Calculated properties

According to r2SCAN+rVV10, the reaction O-SiH(NMe2)2* + NH3 → O-Si(NH2)(NMe2)2* + H2 (co-reactant's ligand exchange; following O-H* + SiH(NMe2)3 → O-SiH(NMe2)2* + HNMe2; the grafted Si is bonded to one O of the surface) on α-cristobalite SiO2(101) with 4.9 single silanols per nm² (1.63 nm² cell) (remark: this method missed its lab check on barriers; a higher saddle may lie on the way) has an E(TS) − E(adsorbed reactants) of 1.54 eV, an ETS relative to the separated reactants of 0.90 eV and a reverse activation barrier Ea,r with respect to the adsorbed products of 1.15 eV. According to harmonic transition-state theory on optB88-vdW//rev-vdW-DF2, the loss of one H atom from adsorbed CH3C(O)2CHC(O)O to the Rh(100) surface, leaving CH3C(O)2CC(O)O* and H* (remark: the same calculation in rev-vdW-DF2 missed its lab check on barriers) has a lg(k_fwd/s⁻¹) at 200 °C of 4.5, a lg(k_fwd/s⁻¹) at 300 °C of 6.2, a lg(k_fwd/s⁻¹) at 400 °C of 7.4 and a log10 kb (s⁻¹ per site, unit coverages) at 300 °C of 6.1. According to HSE06 on r2SCAN geometries, an In atom (bonded to 5 O at 2.06 to 2.21 Å) in amorphous In-Ga-Zn oxide (In:Ga:Zn = 2:1:3) (defect-free, quenched sample 7) (remark: such values missed their lab check, which had only other elements; a learned potential made the glass; the sign means little, as η is near 1) has a ¹¹⁵In quadrupole coupling C_Q (eQV_zz/h) of -210 MHz. According to HSE06 + one-dimensional multiphonon theory, Au on Si's site in 3C-SiC (F-43m) (net spin 2 μB at charge +1 and 3 μB at charge 0) (remark: from an extrapolated curve; such values missed their lab check badly, and real capture can be far faster) has a direct multiphonon hole capture cross-section at room temperature, charge state 0 of 3.6e-16 cm², a direct multiphonon hole capture cross-section at 150 K, charge state 0 of 4.5e-16 cm², a direct multiphonon hole capture cross-section at 450 K, charge state 0 of 3.7e-16 cm², a direct multiphonon rate coefficient for hole capture at room temperature into the defect with initial charge q = 0 of 3.2e-09 cm³/s and an Ea of the hole-capture cross-section σp(T) around 300 K (initial charge state q = 0) of 0.00 eV. At the r2SCAN on HSE06 geometries level, Ru on Al's site in wurtzite AlN (P63mc) (charge 0, spin 1/2, about C1 symmetry, nucleus: Al with 4 N at 1.88 to 1.90 Å, 3.13 Å from the atom with the most spin) (remark: the isotropic part lacks core polarization) shows an isotropic component of the aluminum-27 hyperfine interaction of 8.73 MHz and an axial part b of the aluminum-27 hyperfine interaction (A∥ = A_iso + 2b) of 0.81 MHz. According to DLPNO-CCSD(T)/CBS//B3LYP-D4 plus ωB97M-V/SMD solvation, Si-Ge bond breaking by HF(aq) in SiGe modeled as a SiH2(GeH3)-GeH3 cluster (microsolvated with 1 extra H2O, 1 mol·L⁻¹ etchant, associative (via adduct)) (remark: this method missed its lab check; the change with temperature is unreliable; ωB97M-V's barriers for Ge and SiGe are far above those from measured etch rates) has a lg(k/s⁻¹) per bond from Eyring theory at 80 °C and c(etchant) = 1 mol/L of -9.8. According to HSE06 on r2SCAN geometries, an In atom (bonded to 5 O; 3.01 Å from the defect) at interstitial H (charge -1; as H on metal; nearest metals Ga at 1.6 Å, Zn at 2.6 Å, Ga at 2.8 Å, Zn at 2.9 Å and In at 3.0 Å) in amorphous In-Ga-Zn oxide (In:Ga:Zn = 1:2:1) (remark: such values missed their lab check, which had only other elements; a learned potential made the glass; usually not the lowest form at this charge; includes a lasting rearrangement of the glass) has a ¹¹⁵In quadrupole coupling C_Q (eQV_zz/h) of 468 MHz. At the RPBE//rev-vdW-DF2 level, CH3 adsorbed on Si-terminated tetragonal MoSi2(112) precovered with 4.0 N(CH3)2 per nm² (1.24 nm² cell) (remark: the same calculation in rev-vdW-DF2 missed its lab check on clean surfaces) shows a chemisorption or physisorption energy (negative if bound) of -1.77 eV and a shift in adsorption energy vs. the clean surface (positive if weaker) of 0.71 eV. At the spin-polarized r2SCAN+rVV10 on geometries relaxed without spin level, a hexagonal wurtzite Zn0.67Mg0.33O(0001) slab between the V-terminated (111) surfaces of two VN electrodes shorted together (single-domain film 8 cation planes thick, less abundant cation ordered in zigzag chains, VN in the rock-salt structure strained to match the film) (remark: the same calculation in r2SCAN+rVV10 missed its lab check; an electrode reconstructed; an interface reacted; carriers spilled into the film in r2SCAN+rVV10, so barriers and fields reflect a pinned band edge, not the interface; includes any change in the interface's bonding) shows an n-type SBH difference between polarization states (away from minus toward the electrode) of -1.76 eV. According to optB86b-vdW on r2SCAN geometries, rhenium diffusion by exchange with a vacancy in hexagonal Ta2AlC (tantalum aluminum carbide) (P63/mmc, hexagonal) (on the Al sublattice, in a pair with one Al vacancy) (remark: the same calculation in r2SCAN missed its lab check) has a Q at fixed vacancy concentration of 1.28 eV. According to rev-vdW-DF2, SiH(CH3)3 adsorbed on Ir(111) already carrying 7.8 Cl adatoms per square nanometre (cell cross-section 1.03 nm^2) (remark: this method missed its lab check on clean surfaces; the search may have missed a lower arrangement of the layer) has a chemisorption or physisorption energy (negative if bound) of -0.31 eV. At the transition-state theory on r2SCAN+rVV10 level, an isolated Zn adatom at the B-type step (triangular microfacet) on Al(111) (remark: this method missed its lab check on barriers) shows a per-path rate constant for adatom hopping on the terrace at 25 °C of 4.1e+10 s⁻¹ and a per-path rate constant for adatom hopping on the terrace at 100 °C of 8.9e+10 s⁻¹. According to HSE06 on r2SCAN geometries, the monoclinic β polymorph of Ga2O3 (C2/m) with Ga-site Mn doping (site fraction 4.17%, dopant density 1.6×10²¹/cm³) (dopants: neutral and periodic, site neighbors: 6 O, lattice: undoped r2SCAN, site symmetry: m, SOC: off) (remark: not checked against measurements; another form is close in energy, and other methods may prefer it) has a theoretical mean energy of the lowest majority-spin impurity band in the gap above the valence band edge of 1.24 eV, a theoretical bottom of the lowest majority-spin impurity band in the gap, above the valence band edge of 1.15 eV, a theoretical E_top − E_VBM of the lowest majority-spin in-gap impurity band of 1.33 eV, a fractional occupation of the lowest-energy majority-spin impurity band in the gap of 100 %, a localisation on the Mn atom of the lowest majority-spin in-gap impurity band of 46 % and a projection onto Mn's neighbours of the lowest-lying spin-majority in-gap impurity band of 43 %. At the HSE06 ΔSCF on r2SCAN+rVV10 geometries level, an N atom (in C12H31MoN4; bonded to C and Mo; one of 2 alike) of reacted Mo(NtBu)2(NMe2)2 (turned into C12H31MoN4 (with H from the slab, on O)) on a-Al2O3 (7.2 OH/nm²) (θ = 0.45 nm⁻²) (remark: not checked against measurements; one small patch, and a learned potential made the glass; the surface is metastable, as it has a lower form; other products may be lower) shows a core-level N 1s binding-energy shift (relative to N bonded to C and Mo in gaseous Mo(NtBu)2(NMe2)2) of 0.70 eV. At the detailed balance with unit sticking on RPBE//rev-vdW-DF2 level, Zn(C2H5)2(ads) on W(110) (remark: the same calculation in rev-vdW-DF2 missed its lab check on binding energies; some starts fell apart, so it may be short-lived) shows a log10 of the thermal desorption rate constant k_des in s⁻¹ at 200 °C of 11.5, a log10 of the thermal desorption rate constant k_des in s⁻¹ at 300 °C of 12.4 and a log10 of the thermal desorption rate constant k_des in s⁻¹ at 400 °C of 13.1. According to DD-r2SCAN, the (F_O + Sc_Hf) complex in orthorhombic hafnium oxide (Pca21, orthorhombic) (lowest formation energy configuration for each q) (remark: not checked against measurements) has an algebraically smallest eigenvalue of Pij, the elastic dipole tensor, in the 0 charge state (positive if the crystal expands) of -2.1 eV, a P2 (q = 0), elastic dipole tensor eigenvalue with P1 ≤ P2 ≤ P3 (positive for expansion) of 1.0 eV and a maximum eigenvalue of the elastic dipole tensor Pij for q = 0 (positive = expansive) of 2.4 eV. According to DFT (r2SCAN), a Si dangling bond back-bonded to three Si atoms near the HfO2/Si(001) interface (0.7 Å into the Si from interface 2, the lower (001) face of Si against HfO2, total charge 0, reaction: Si• + H2S → Si-SH + H) (remark: one path at one site in one model; a route with other bond changes is lower; the released atom ends up bonded, not free; the reactants have a lower arrangement; only H's modes are counted; not checked against measurements) has a ΔZPE of the forward barrier for H of -0.093 eV, a ZPE correction to the forward barrier (D) of -0.065 eV, a zero-point correction to the reverse barrier with hydrogen of -0.073 eV, a zero-point energy correction to the reverse barrier for deuterium of -0.051 eV, a ΔE_ZPE (reaction, H) of -0.020 eV and a reaction-energy shift from zero-point motion for ²H of -0.014 eV. At the DFT (r2SCAN) level, an Ir_Ba center in tetragonal perovskite barium titanate (remark: the perfect host is probably unstable at 0 K) shows a r_min(Ir–O), charge state q = +2 of 1.93 Å, a Δr(Ir) from the lattice site, q = +2 of 1.01 Å, a r_min(Ir–O), charge state q = +1 of 1.94 Å, a Δr(Ir) from the lattice site, q = +1 of 1.03 Å, a r_min(Ir–O), charge state q = 0 of 1.97 Å and a Δr(Ir) from the lattice site, q = 0 of 1.53 Å. At the DD-RSH-CAM level, Sr on Mo's site in 2H-MoSe2 (P63/mmc) (remark: a further charge may be stable; a charge may not be stable) shows a lowest stable charge state q of -2 e. According to RPBE on r2SCAN+rVV10 geometries, single Sr adatom on suspended monolayer 1H (trigonal prismatic) MoS2 with one Mo site occupied by Re (remark: the same calculation in r2SCAN+rVV10 missed its lab check) has an E_bind at the most favourable binding site, free-atom reference, positive when bound of 1.00 eV, an energy at the penetration transition state, referenced to the free atom of 6.85 eV, a ΔE_min (ref. adatom on pristine sheet) of -0.30 eV and a transition-state energy for passing through the sheet, relative to an adatom on the pristine sheet of 7.55 eV. According to DFT (r2SCAN), an O atom (bonded to 2 In and 1 Ga; 3.27 Å from the defect) at an O vacancy (charge 0; the missing O was bonded to 2 In and 1 Ga; nearest metals In at 1.7 Å, In at 1.9 Å, Ga at 2.0 Å, In at 3.6 Å and In at 3.8 Å) in amorphous indium gallium oxide with an atomic In:Ga ratio of 2:1 (remark: such values missed their lab check; a learned potential made the glass) has a C_Q(¹⁷O) of -2.27 MHz and an EFG tensor asymmetry of 0.70. At the optB88-vdW on rev-vdW-DF2 geometries level, an ordered monolayer of the sulfonic acid C6H6O3S (R-SO3H → RSO3* + H*, R = phenyl, H* on a surface anion) on bare monoclinic ZrO2(-111) (2.25 molecules per nm², 1 per cell) (remark: not checked against measurements) shows a ΔE_rxn per molecule (vs uncoated surface + gas, negative if favourable) of -3.59 eV. At the PBE0-D3(BJ)//ωB97X-D3(BJ) level, the gas-phase dissociative electron attachment e⁻ + Se(OH)(OtBu) → Se(OtBu)⁻ + OH (remark: not checked against measurements) shows a 0 K thermochemical threshold energy of 1.07 eV. According to DFT (r2SCAN), interfacial diffusion of S at the Mo(110)/TiN(111) coincidence interface with Ti-terminated TiN (commensurate 14:13 interface supercell, rotated 0.8°, TiN strained 0.2%/-2.7%) (remark: this method missed its lab check; an idealized interface) has an Em(S_i) along [-111], interstitial or interstitialcy of 2.45 eV and an Em(S_i) along [1-12], interstitial or interstitialcy of 2.45 eV. According to HISS, the (N_Ge + Sn_Ge) complex in germanium-I (μ_tot(q = 0) = 1 μB, μ_tot(q = -1) = 0 μB) (remark: one vibration describes it poorly; from an extrapolated curve; such barriers missed their lab check, and real ones can be far lower) has a classical h⁺ capture barrier (CCD curve crossing, q_initial = -1) of 0.03 eV. According to optB88-vdW//rev-vdW-DF2, the reaction RuCl4* → RuCl3* + Cl* on Al-terminated RuAl(100) precovered with 6.5 CH3 per nm² (cell cross-section 1.07 nm^2) (remark: the same calculation in rev-vdW-DF2 missed its lab check on clean surfaces' barriers; the layer rearranges into a higher form than its reference, and a lower one may exist) has a reaction barrier measured from the adsorbed reactant of 0.28 eV, an apparent activation barrier, referenced to the gas-phase reactant of -2.45 eV and a transition-state energy relative to that on the clean surface, both referenced to the gas phase of 4.02 eV. According to DFT (r2SCAN), an O atom (bonded to 2 In and 1 Zn at 1.93 to 2.12 Å) (the higher in coupling of 2 such) in amorphous indium zinc oxide with an atomic In:Zn ratio of 2:1 (quenched structure 8, no defects) (remark: such values missed their lab check; a learned potential made the glass) has a C_Q(¹⁷O) of 4.83 MHz and an EFG tensor asymmetry of 0.61. According to DFT (r2SCAN), a Cd_Al center in cubic IrAl intermetallic (Pm-3m, cubic) has a q_Bader(Cd) of 0.52 e, an atomic magnetic moment of cadmium of 0 μ_B, a relaxation volume ΔV_rel of 6.2 Å^3, a d_min(Cd-Ir) of 2.68 Å and a d_min(Cd-Al) of 2.99 Å. At the HSE06 on r2SCAN geometries level, an O atom (bonded to 4 Zn; 2.78 Å from the defect) at an O vacancy holding one H (charge -1; as H on metal; the missing O was bonded to 2 Ga and 1 Zn; nearest metals Ga at 1.4 Å, Ga at 1.6 Å, Zn at 1.7 Å, Zn at 3.2 Å and Zn at 3.3 Å) in amorphous gallium zinc oxide with an atomic Ga:Zn ratio of 1:5 (remark: such values missed their lab check; a learned potential made the glass; it may ionize in a larger cell; metals trap two of the electrons, and in HSE06 such forms are almost never as stable as charge +1) shows a C_Q(¹⁷O) of 1.69 MHz. At the r2SCAN+rVV10 level, the reaction N-TiCl3* + H → N-TiCl2* + HCl (ligand's removal by a hydrogen atom; following N-H* + TiCl4 → N-TiCl3* + HCl; the grafted Ti is bonded to one N and two NH of the surface) on NH-terminated TiN(111) with NH at every N site of the next layer (periodic surface cell, 0.93 nm²) (remark: not checked against measurements) shows a surface reaction barrier from the adsorbed reactant, E_act of 0.04 eV, a transition state energy with respect to the isolated reactants of -0.10 eV, an Eb,rev referenced to the adsorbed products of 1.86 eV and an energetic span of the reaction path, desorption included (largest rise from any state to a later one) of 0.46 eV. At the DFT (r2SCAN) level, a Ga atom (bonded to 5 O; 3.44 Å from the defect) at an O vacancy holding one H (charge -1; as H on metal; the missing O was bonded to 1 In, 1 Ga and 2 Zn; nearest metals Zn at 1.9 Å, Zn at 2.0 Å, Ga at 2.0 Å, In at 2.2 Å and Zn at 2.8 Å) in amorphous In-Ga-Zn oxide (In:Ga:Zn = 1:3:6) (remark: not checked against measurements; a learned potential made the glass; it may ionize in a larger cell; metals trap two of the electrons, and in HSE06 such forms are almost never as stable as charge +1; without the cell's charged background, about 0.2 eV higher per unit of positive charge; with the core hole its sign may differ) shows a Ga 1s BE shift (initial state only) vs. mean Ga BE of the defect-free film of -0.08 eV and an initial-state ΔBE(Ga 1s) vs. the same atom without the defect of 0.01 eV. At the DLPNO-CCSD(T)/CBS//B3LYP-D4 plus ωB97M-V/SMD solvation level, the aqueous oxidation of the Al-N bond of AlCl2(H2O)-NH2 (a cluster model of AlN) by H2O2 (3 further explicit waters, etchant at 1 mol/L, multistep oxidation) (remark: this method missed its lab check; includes the metal's uptake of water; the metal may hold too few waters) shows a reactant-complex free energy at 25 °C, referenced to the free reactants of 4.6 kJ mol⁻¹, a first transition-state free energy with respect to infinitely separated reactants (aluminum–oxygen bond formation and hydrogen transfer, 25 °C) of 63.5 kJ mol⁻¹, a ΔG(INT) relative to isolated reactants (bond unbroken, new metal-bound group other than H₂O, T = 25 °C) of 9.5 kJ mol⁻¹, a Gibbs free energy of TS2 relative to separated reactants (N–O formation, Al–N cleavage, O–O cleavage and 2 H transfers, 25 °C) of 164.5 kJ mol⁻¹ and a Gibbs energy ΔG of the post-reactive complex relative to the reactants at infinite separation (25 °C) of -93.5 kJ mol⁻¹.